First-principles data

| Crystal | System | Theory | Remark | Binding energy to the surface (negative if bound) [eV] |
|---|---|---|---|---|
| MgCp2 adsorbed on α-cristobalite SiO2(101) with 4.9 single silanols per nm² | coverage 0.61 per nm², intact | ωB97M-V//r²SCAN+rVV10 | the same calculation in r2SCAN+rVV10 missed its lab check; partly dissociated, with a bond stretched by over 18% | -0.83 |